DFT results

Compound	Case	Method	Remark	net growth per cycle (GPC) of Mo at 200 °C [atoms/nm²]
thermal atomic layer deposition of molybdenum on molybdenum (110) by alternating exposures to first Mo((CH3)3CN)2(N(CH3)2)2 and then H2O	doses: 10 Pa for 2 s then 100 Pa for 10 s, with 5 s purges	a mean-field microkinetic model on rev-vdW-DF2 (worse than guessing on published processes)	this model missed its lab check; the model has no sink for the precursor's carbon, so any that stays limits growth; saturation is unsure, as dense layers rebuild the surface; no growth of Mo, with solid C favoured; that may be false, as this functional puts deposition too far uphill	0.00